Simulation summary

| compound | case | method | remark | share of the named motion in the band [%] |
|---|---|---|---|---|
| amorphous InGaZnO4 with 6.9 OH per nm² | band of the Ga-F stretch of F bonded to Ga and W (mixed with the Zn-O stretch of OH bonded to two Zn; one mode per cell) at the reacting site before the step O-H* + O-WF5* → (O)2WF4* + HF (earlier: WF6 binds at O-H and loses F as HF), 1.2 nm² cell | r2SCAN+rVV10 | one small patch, and a learned potential made the glass; less sure, as it couples to atoms that were held | 36 |
| a-SiO₂ surface at a coverage of 4.1 OH/nm² | band of the bend of OH bonded to Si (mixed with the motion of the slab's own bonds; the lower in wavenumber of 2 such; one mode per cell) at the reacting site before the step O-H* + Si2Cl6 → O-Si(SiCl3)Cl2* + HCl (SiCl3 = trichlorosilyl), simulation cell of 1.5 nm² | r2SCAN+rVV10 | one small patch, and a learned potential made the glass; less sure, as it couples to atoms that were held | 70 |
| hydroxylated α-Al2O3(0001), with 15.3 bridging OH per nm² | band of the antisymmetric Mo-F stretch of F bonded to Mo (mixed with the bend of OH bonded to two Al; the higher in wavenumber of 2 such; 2 modes per cell) at the reacting site after the step O-H* + MoF6 → O-MoF5* + HF, 1.4 nm² cell | r2SCAN+rVV10 | the product may have lower forms; less sure, as it couples to atoms that were held | 61 |
| pristine Mo(110) | band of the skeletal bend at B bonded to two F and Mo (the higher in wavenumber of 2 such; one mode per cell) at the reacting site before the step F* + BF2* → BF3 (earlier: BF3 dissociates at its bond to F), simulation cell of 1.1 nm² | r2SCAN+rVV10 | - | 48 |
| (0001)-oriented β-Si₃N₄ with 6.0 NH₂ and 6.0 NH surface species per nm² | band of the rock of NH2 bonded to Hf and Si (mixed with the Si-N stretch of NH2 bonded to Hf and Si; one mode per cell) at the reacting site before the step N-HfCl(NH2)2* + NH3 → N-Hf(NH2)3* + HCl (earlier: HfCl4 binds at N-H and loses Cl as HCl, then NH3 replaces the grafted group's Cl with NH2, releasing HCl (twice)), simulation cell of 1.5 nm² | r2SCAN+rVV10 | less sure, as it couples to atoms that were held | 24 |
| ruthenium(0001) carrying a quarter monolayer of oxygen in hcp hollows, (2×2) | band of the antisymmetric deformation of CH3 bonded to N (mixed with the antisymmetric deformation of CH3 bonded to Si; the 2nd highest in wavenumber of 3 such; 2 modes per cell) at the reacting site after the step SiMe3(NMe2) → SiMe3* + NMe2*, simulation cell of 1.0 nm² | r2SCAN+rVV10 | the product may have lower forms | 67 |
| bare Rh(111) | band of the rock of CH3 bonded to C (mixed with the twist of CH2 bonded to C and Zn; twist of CH2 bonded to C and Rh; the highest in wavenumber of 4 such; 2 modes per cell) at the reacting site after the step ZnEt2 → ZnEt* + Et*, 1.0 nm² cell | r2SCAN+rVV10 | the product may have lower forms | 47 |
| (-111)-oriented monoclinic ZrO₂ with a bare surface | band of the Hf-Cl stretch of Cl bonded to Hf (one mode per cell) at the reacting site after the step HfCl3* → HfCl2* + Cl* (earlier: HfCl4 dissociates at its bond to Cl), simulation cell of 1.3 nm² | r2SCAN+rVV10 | the product may have lower forms; less sure, as it couples to atoms that were held | 62 |
| bare Ge(100), with buckled dimers (p(2×2)) | band of the antisymmetric deformation of CH3 bonded to C (mixed with the antisymmetric deformation of CH3 bonded to N; scissor of CH2 bonded to C and N; 9 modes per cell) at the reacting site after the step Hf(NEtMe)4 → Hf(NEtMe)3* + NEtMe*, 1.3 nm² cell | r2SCAN+rVV10 | the product may have lower forms | 56 |
| hydroxylated monoclinic HfO2(-111), with 2.3 terminal OH and 2.3 bridging OH per nm² | band of the bend of CH bonded to two C and Ru (the 4th highest in wavenumber of 4 such; 6 modes per cell) at the reacting site after the step O-H* + Ru(EtCp)(dmpd) → O-Ru(EtCp)* + Hdmpd (dmpd = 2,4-dimethylpentadienyl), 1.3 nm² cell | r2SCAN+rVV10 | the product may have lower forms | 76 |